Calculated properties

compound & case & theory & remark & result \\
\hline
(001)-oriented anatase TiO2 after surface hydroxylation (4.7 × 10¹⁴ terminal OH groups/cm²) & F atom (bonded to Ti of the surface; one of 2 alike) of reacted XeF2 (split into Xe (with no bond to the surface) and 2 × F (on Ti)), coverage 0.78 per nm² & r²SCAN ΔSCF on r²SCAN+rVV10 geometries & not checked against measurements; the real surface's full reconstruction is left out; other products may be lower & F 1s XPS chemical shift referenced to the F atom bonded to Xe in the free XeF2 molecule -1.94 eV; initial-state contribution to the F 1s core-level shift relative to F bonded to Xe in gas-phase XeF2 -0.29 eV; final-state contribution to the F 1s core-level shift relative to F bonded to Xe in gas-phase XeF2 -1.65 eV \\
amorphous 2:3:1 indium-gallium-zinc oxide & Zn atom (bonded to 4 O; to 5 O without the defect; 2.34 Å from the defect) at an O vacancy holding one H (charge +1; as H on metal; the missing O was bonded to 2 In, 1 Ga and 1 Zn; nearest metals Ga at 2.1 Å, In at 2.2 Å, Zn at 2.3 Å, In at 2.9 Å and Ga at 3.5 Å) & r²SCAN & such values missed their lab check; a learned potential made the glass & ⁶⁷Zn C_Q 26.2 MHz; quadrupolar asymmetry 0.84 \\
H2 on Al/Rh-terminated RhAl(110) with 3.0 preadsorbed N(CH3)2 per nm² & 1.01 nm² cell & rev-vdW-DF2 & this method missed its lab check on clean surfaces; it may split as it lands & adsorbate binding energy (negative = attractive) -0.30 eV; adsorption energy penalty vs. the clean surface (positive = weaker binding) 0.22 eV \\
reaction CH4* → CH3* + H* on Si-terminated tetragonal MoSi2(112) precovered with 6.5 CH3 per nm² & 1.24 nm² cell & r²SCAN+rVV10//rev-vdW-DF2 & not checked against measurements; the surface itself rearranges; the layer rearranges into a higher form than its reference, and a lower one may exist; an adsorbed state may be short-lived; the layer has a lower arrangement that the search missed; may include a further rebuilding of the surface & reaction energy for separately adsorbed reactants and products 0.79 eV \\
oxygen vacancy near the a-ZrO2/a-Al2O3 interface & 2.0 Å into the amorphous ZrO2 from interface 1, at a site bonded to 3 Zr & r²SCAN & one site in one model; the glass itself may hold the carrier; not converged with the cell's size; the same calculation in HSE06 missed its lab check & thermodynamic charge-state transition energy (0/-1) measured from the valence band top of amorphous ZrO2 3.69 eV \\
Mo(110) with 0.9×10¹⁴ cm⁻² I adsorbed on the terrace & etch step *MoI + *I → MoI2(g) (the Mo is an adatom, and takes I from the terrace), 1.12 nm² cell & r²SCAN+rVV10 & not checked against measurements & reaction energy with the products still adsorbed 0.15 eV \\
SiO2(101) (α-cristobalite, OSiMe3: 2.4 nm⁻², OH: 2.4 nm⁻²) & Si atom (in a molecule with no bond to the surface; bonded to 4 O) of intact adsorbed Si(OEt)4, coverage 0.61 per nm² & r²SCAN on r²SCAN+rVV10 geometries & one of several forms of this termination & net Bader charge of the silicon atom in the ground state 3.20 e; Bader charge of Si with the core hole (hole charge included) 3.42 e; extra electrons in the adsorbate's Bader volumes with the core hole relative to the ground state (overestimate of charge transfer) 0.07 \\
polar Pca2₁ phase of ZrO2 with 6.25 cat.% Tm and compensating vacancies on 1.56% of O sites & stress-free, one quasi-random Zr30Tm2O63 cell & HSE06 on r²SCAN+rVV10 geometries & not checked against measurements; 4f levels left out & computed band gap (counting any defect levels) 4.84 eV \\
hexafluorobutadiene adsorbed on fluorinated rutile SnO2(110), with 4.7 terminal F and 4.7 bridging F per nm² & coverage 0.78 per nm², intact & r²SCAN+rVV10 & the gap nearly closes, so it's sensitive to the cell and method & shortest non-bonded adsorbate C to surface F distance 2.56 Å; largest C-C bond length change, adsorbed minus free molecule 0.032 Å; largest Δd(C-F) on adsorption -0.023 Å \\
a bilayer of MoSiGeN4 (N-Si-N-Mo-N-Ge-N from the bottom) on MoSiGeN4 (N-Ge-N-Mo-N-Si-N from the bottom) in AbBcBbA BcCaCcB stacking & sites lettered from the bottom, anions in capitals & HSE06 on r²SCAN+rVV10 geometries & not checked against measurements & computed band gap 1.72 eV \\
missing As atom near the interface of an Al2O3 film on In0.5Ga0.5As(110) & 0.6 Å into the In0.5Ga0.5As from interface 1, the upper (110) face of In0.5Ga0.5As against Al2O3, at a site bonded to 1 Al + 2 Ga + 1 In & HSE & one site in one model; includes a wider rearrangement of the stack; not converged with the cell's size; this method missed its lab check & disproportionation energy U_eff for 2 D^q → D^(q+1) + D^(q−1), q = 0 -0.35 eV \\
Mo at the Σ9 (114)[1-10] symmetric tilt boundary in face-centred cubic Rh & substituting for Rh, 0.82 solute atoms per nm² & PBEsol + Landauer transport & the same calculation in r2SCAN missed its lab check on pure metals' clean boundaries; may not be converged & change in specific resistance relative to the clean grain boundary 0.020 fΩ m²; ASR (area-specific resistance) 0.438 fΩ m²; average reflection probability R 50.8 %; Landauer conductance divided by cross-sectional area 1.159 ×10¹⁵ S/m² \\